DFT results

Task: estimate the MS-PBEl result for NbCo2Al3 (110) (space group P4/mmm) (t_film = 4.0 Å).
Answer: work function φ 4.37 eV

Task: estimate the vdW-DF-C09 result for Cs2NiBr5 (100) (space group I4mm) (t_film = 11.3 Å).
Answer: electron affinity 5.21 eV